Simulation summary

Q: What does DFT (r2SCAN) give for MgIn in P4/mmm (face: (1 0 1))?
A: The γ_(101) for the most stable termination is 0.51 J/m^2 and the work function of the most stable (101) termination is 3.83 eV.